First-principles data

compound, system, theory, remark, ⁶⁹Ga isotropic hyperfine coupling [MHz], Ga-69 dipolar hyperfine constant A_dip (A∥ = A_iso + 2A_dip) [MHz]
gallium(III) nitride (GaN), "Mn_Ga–Fᵢ center, charge +1, spin 1, about Cs symmetry, nucleus: Ga with 4 N at 1.93 to 2.01 Å, 3.24 Å from the atom with the most spin, mean of 2 alike", r2SCAN on HSE06 geometries, may be spin-contaminated; the isotropic part lacks core polarization; in a test radical the isotropic part was over 25% off the all-electron value, 29.6, 2.10